gaseous NbFCl4⁺, doublet, cation of: tetrachlorofluoroniobium; ωB97X-D3(BJ); interatomic distance d(Nb-F) 1.812 Å; shortest distance from the central niobium atom to a ligand chlorine atom 2.185 Å; longest centre–ligand distance r_max(Nb–Cl) 2.402 Å; θ_min(Cl–Nb–Cl) 64 °; widest Cl–Nb–Cl angle 125 °; smallest Cl–Nb–F valence angle 85 °
NbF₅ + Si₂H₆ → Nb(SiH₃)F₄ + SiH₃F silylation transition state in the gas phase, on the singlet potential energy surface; ωB97X-D3(BJ); r_Nb–F (breaking bond) 2.23 Å; Mayer bond order for the Nb-F bond being cleaved 0.25; silicon–silicon separation in the breaking bond 2.53 Å; Mayer bond index of the cleaving Si–Si bond 0.52; d(Nb–Si) of the forming bond 2.61 Å; Mayer's bond order for the nascent niobium-silicon bond 0.74
gaseous NbF2Cl2, name: dichlorodifluoroniobium; ωB97X-D3(BJ); r(Nb-F) (center to ligand) 1.851 Å; r(Nb-Cl) (center to ligand) 2.277 Å; θ(Cl–Nb–Cl) 110 °; θ_Cl-Nb-F 105 °; θ(F–Nb–F) 128 °
post-reaction complex for the gas-phase ligand metathesis NbF₅ + TiCl₄ → NbClF₄ + TiCl₃F, singlet state; ωB97X-D3(BJ); length of the Nb–F bond that is cleaved in the reaction 2.13 Å; bond order (Mayer) of the Nb–F bond broken on going from reactants to products 0.31; length of the Ti–Cl bond that is cleaved in the reaction 4.94 Å; bond order (Mayer) of the Ti–Cl bond broken on going from reactants to products 0.00; separation of the niobium and chlorine atoms between which the reaction forms a bond 2.25 Å; niobium-chlorine bond order from Mayer analysis for the bond that the reaction forms 1.17
gas-phase ligand exchange between NbF₅ and SiCl₄ to form NbClF₄ and SiCl₃F; ωB97X-D3(BJ); d(Nb-F) for the reacting bond of reactant 1 1.87 Å; Nb-F Mayer BO (reacting bond, reactant 1) 0.93; Nb partial charge in the first reactant (Hirshfeld scheme) 1.16 e; d(Si–Cl) of the reacting bond in the second reactant 2.02 Å; Mayer bond order in reactant 2 of the Si–Cl bond involved in the reaction 1.25; Hirshfeld partial charge on the Si atom of the second reactant 0.34 e
gas-phase silyl group transfer between NbF₅ and Si₂H₆ producing Nb(SiH₃)F₄ and SiH₃F; ωB97X-D3(BJ); d(Nb-F) for the reacting bond of reactant 1 1.87 Å; Nb-F Mayer BO (reacting bond, reactant 1) 0.93; Nb partial charge in the first reactant (Hirshfeld scheme) 1.16 e; Si–Si distance of the second reactant's reacting bond 2.33 Å; second-reactant Si–Si Mayer bond order for the bond that reacts 0.95; Hirshfeld charge q(Si) at the reaction centre of the second reactant 0.2 e
transition state for gas-phase ligand exchange between NbF₅ and SiH₂Cl₂ to give NbClF₄ and SiH₂ClF, on the singlet potential energy surface; ωB97X-D3(BJ); r_Nb–F (breaking bond) 2.11 Å; Mayer bond order for the Nb-F bond being cleaved 0.35; r_Si–Cl (breaking bond) 2.42 Å; Mayer bond order for the Si-Cl bond being cleaved 0.55; d(Nb–Cl) of the forming bond 2.47 Å; Mayer's bond order for the nascent niobium-chlorine bond 0.66
gas-phase ligand exchange between NbF₅ and SiH₂Cl₂ to form NbClF₄ and SiH₂ClF; ωB97X-D3(BJ); d(Nb-F) for the reacting bond of reactant 1 1.87 Å; Nb-F Mayer BO (reacting bond, reactant 1) 0.93; Nb partial charge in the first reactant (Hirshfeld scheme) 1.16 e; d(Si–Cl) of the reacting bond in the second reactant 2.04 Å; Mayer bond order in reactant 2 of the Si–Cl bond involved in the reaction 1.18; Hirshfeld partial charge on the Si atom of the second reactant 0.35 e
the reactant complex of the gas-phase abstraction NbF5 + CH3 → NbF4 + CH3F, doublet; ωB97X-D3(BJ); length of the Nb–F bond that is cleaved in the reaction 1.86 Å; bond order (Mayer) of the Nb–F bond broken on going from reactants to products 0.94; separation of the carbon and fluorine atoms between which the reaction forms a bond 2.98 Å; carbon-fluorine bond order from Mayer analysis for the bond that the reaction forms 0.00